Simulation summary

With HSE, we obtain for a pair made of zirconium at the hafnium position and tantalum at the hafnium position in HfO2 (Pca2_1) (charge -1, spin 1, about C1 symmetry, nucleus: Ta with 7 O at 2.12 to 2.30 Å, part of the defect and with the most spin) (remark: transition-metal guests' couplings missed their lab check; the electron may be partly the host's own; the orbital term is left out, and may be large; the isotropic part lacks core polarization; in a test radical the isotropic part was over 25% off the all-electron value) an axial ¹⁸¹Ta hyperfine coupling b (A∥ = a + 2b) of 15.7 MHz. With r²SCAN+rVV10, we obtain for a surface O atom (bonded to 3 In, and to C of the adsorbate; 0.1 Å above the adsorbate-free surface's top heavy atom) beside intact adsorbed acetic acid on adsorbate-free In2O3(111) in the bixbyite structure (coverage 0.56 per nm²) (remark: at best metastable, as a reacted form is lower) a shortest bond length O-In of 2.19 Å, a longest bond length O-In of 2.41 Å and a bond length O-C (to the adsorbate) of 1.49 Å. Calculations on the reaction Rh(Me-amd)(CO)2(g) + 2 H2O(g) → Rh(s) + CH3NC(CH3)NCH2(g) + 2 CO2(g) + 5/2 H2(g) (Me-amd: N,N'-dimethylacetamidinate) with CCSD(T) with measured sublimation enthalpies yield a reaction enthalpy at 298 K of 0.83 eV. With optB88-vdW on rev-vdW-DF2 geometries, we obtain for an ordered monolayer of the carboxylic acid C7H5F9O2 (R-COOH → RCOO* + ½ H2, R = 1H,1H,2H,2H-perfluorohexyl) on clean (100) facet of TiN (2.8 molecules per nm², 1 per cell) (remark: this kind of calculation missed its lab check; such changes were mostly too negative; noisy by about 0.05 eV) a change in work function on coating of 0.77 eV.